RPA@r2SCAN gives GaN2Ti (P4/mmm) (remark: doubtful: the cell and its end members may not have kept one structure) an energy of mixing from GaN and TiN in the Fm-3m structure of 160.6 meV/atom.